Computed values

tetragonal KZn3Sb2As [P4/nmm, No. 129] by r²SCAN+rVV10 -> density 5.39 g/cm³, cohesive energy 2.34 eV/atom, states at Fermi level 0.221 per eV per atom
triclinic Li2ZrV2O5 [P-1, No. 2] by r²SCAN -> density 4.95 g/cm³, cohesive energy 5.93 eV/atom
Fe7ZnC [I-4m2] by PBE -> density 7.71 g/cm³, energy above competing phases 51 meV/atom, cohesive energy 4.77 eV/atom, states at Fermi level 0.83 per eV per atom
WSi2N4 [P63/mmc] by r²SCAN -> density 6.71 g/cm³, energy above competing phases -74 meV/atom, cohesive energy 6.32 eV/atom
monoclinic CoF4 [P2/c, No. 13] by r²SCAN+U -> density 3.72 g/cm³, energy above competing phases 38 meV/atom
cubic TlCuS [P213, No. 198] by r²SCAN+rVV10 -> density 7.97 g/cm³, energy above competing phases 17 meV/atom, cohesive energy 3.52 eV/atom
triclinic Na2Cu3MgO6 [P-1, No. 2] by r²SCAN -> density 4.62 g/cm³, cohesive energy 4.07 eV/atom
trigonal Pt2RhSe6 [P-31m, No. 162] by r²SCAN -> density 8.58 g/cm³, energy above competing phases 13 meV/atom, cohesive energy 4.02 eV/atom, states at Fermi level 0.24 per eV per atom